compound & symmetry & system & method & remark & result \\
\hline
Pb2SSe & R-3m & - & DFT-LDA & - & volume 26.1 Å³ per atom \\
hexagonal AlPd$_{2}$Y & P6$_{3}$/mmc, no. 194 & at 12 GPa & HSE12 & without LO-TO splitting & highest zone-center phonon frequency 326 cm⁻¹ \\
rhombohedral LaKSe$_{2}$ & R-3m, no. 166 & - & GGA-PBEsol & - & volume 31.3 Å³ per atom \\
tetragonal Bi$_{2}$O$_{2}$Se & I4/mmm, no. 139 & +2% biaxial strain parallel to (100) & DFT-LDA & doubtful: the gap is so narrow that the bands may be crossed or inverted & calculated band gap 0.13 eV \\
Ga3AlN2P2 & R3m & - & PET-OMat-S (machine-learned potential) & - & lowest optical phonon at the zone centre (negative if imaginary) 69.97 cm⁻¹ \\
rhombohedral Al$_{2}$Ga$_{3}$As$_{4}$Sb & R3m, no. 160 & in the unit cell of Ga$_{3}$Al$_{2}$P$_{4}$Sb & GGA-PBEsol & - & calculated smallest direct gap 0.318 eV \\
rhombohedral LaLuC$_{2}$ & R-3m, no. 166 & in the unit cell of LuLaO$_{2}$ & vdW-DF-C09 & - & density of states within about 0.2 eV of the Fermi level 1.163 states/eV per atom \\
monoclinic SnHf$_{3}$S$_{8}$ & P2, no. 3 & - & r2SCAN meta-GGA & - & volume 22.1 Å³ per atom \\
rhombohedral PbB$_{2}$HfSe$_{6}$ & R-3, no. 148 & - & MS-B86bl & doubtful & hole mass (harmonic mean over directions) 0.569 m_e \\
rhombohedral Zn$_{4}$CuY & R3m, no. 160 & - & SevenNet-l3i5 (machine-learned potential) & without LO-TO splitting & highest zone-center phonon frequency 234 cm⁻¹ \\
rhombohedral SnNa$_{2}$GeCl$_{6}$ & R3, no. 146 & - & r2SCAN meta-GGA & - & elastic constant C13 4.61 GPa; elastic constant C33 9.52 GPa; elastic constant C44 4.77 GPa; Poisson's ratio (Hill average) 0.292; longitudinal speed of sound in a polycrystal 2.257 km/s; transverse speed of sound in a polycrystal 1.223 km/s \\
KRb3In4Pb2Sn2 & I4mm & - & r2SCAN+rVV10 & - & formation energy -0.31 eV per atom \\
cubic AgCa$_{2}$As & Fm-3m, no. 225 & - & r2SCAN meta-GGA & - & formation energy -0.81 eV per atom \\
BeHgS2 & Cm & +1.5% biaxial strain in the (001) plane & GGA-PBEsol & - & lowest optical phonon at the zone centre (negative if imaginary) 26.31 cm⁻¹ \\
Cs2Na2Mg4SbAs3 & I4mm & - & optPBE-vdW & - & volume 31.0 Å³ per atom \\
rhombohedral ZnHg$_{3}$MgTe$_{5}$ & R3m, no. 160 & at 4.5 GPa & GGA-PBEsol & without LO-TO splitting & highest zone-center phonon frequency 299 cm⁻¹ \\